Computed values

[optB88-vdW] YAg2Al (Fm-3m): calculated energy band gap = 0.00 eV